First-principles data

formula & space group & case & theory & remark & surface energy [J/m2] \\
\hline
Cr$_{2}$SbTe$_{6}$ & P$\bar{3}$1m & (11$\bar{2}$0) surface, 3.5 Å film & r²SCAN & not the ground state & 0.37 \\